Calculated properties

Al$_{7}$Ge$_{13}$Si$_{4}$Te$_{8}$ (space group P3m1, no. 156) by optB86b-vdW -> ρ 4.42 g/cm^3, ΔE vs. competing phases 50 meV per atom, DOS(E$_{F}$) 0.11 per eV per atom
Hf$_{4}$Ti$_{3}$In$_{2}$PbB$_{6}$N$_{2}$ (space group P3m1, no. 156) by r2SCAN -> ρ 9.64 g/cm^3, ΔE vs. competing phases 53 meV per atom, DOS(E$_{F}$) 0.26 per eV per atom
Sc3Zr3Ni2H (space group Cm) by r2SCAN -> formation enthalpy -0.31 eV atom⁻¹
SrSnNb$_{4}$O$_{12}$ (space group P$\bar{1}$, no. 2) by r2SCAN -> compression modulus 93 GPa